Simulation summary

Formula, Symmetry, Functional, Result
Na2Pt2Ge, #71, r²SCAN, shear modulus 30 GPa; Young's modulus 78 GPa
hafnium monocarbide, #194, r²SCAN, volume 13 Å³/atom
1T-TaSe2, P-3m1, vdW-DF-cx, net magnetic moment 0.0 μB/atom
Mg2ScS3, #194, r2SCAN+rVV10, least plasma energy over polarisations 0.37 eV; ratio of the second-greatest to the greatest of the three principal plasma energies 1; share of sunlight that a flat surface absorbs 72 %; transmittance of daylight through a film 10 nm thick 76 %; plasmonic quality −ε1/ε2 at 1550 nm 0.07; reflectance at 1550 nm 58 %